{"formula": "monoclinic NbTi₅O₁₂", "sg": "C2/m", "case": "V_O⁰ defect (site 1 of 5), simulation box of 36 atoms", "xc": "GFN1-xTB (tight binding)", "electronic density of states near the Fermi level (within about 0.4 eV) [states/eV per atom]": 0.681}
{"formula": "monoclinic MgLaNi₂Si₂", "sg": "C2/m", "case": "Zn_Ni defect, 1/8 substitution", "xc": "DFT (r2SCAN)", "electronic density of states near the Fermi level (within about 0.4 eV) [states/eV per atom]": 0.539}
{"formula": "cubic V₂MoMn", "sg": "Fm-3m", "case": "Fe_Mn defect, 1/8 substitution", "xc": "DFT (r2SCAN)", "electronic density of states near the Fermi level (within about 0.4 eV) [states/eV per atom]": 0.591}
{"formula": "tetragonal NiCu₆Zn", "sg": "P4/mmm", "case": "Li_Cu defect (site 1 of 2), 1/24 substitution", "xc": "HSEsol", "electronic density of states near the Fermi level (within about 0.4 eV) [states/eV per atom]": 0.252}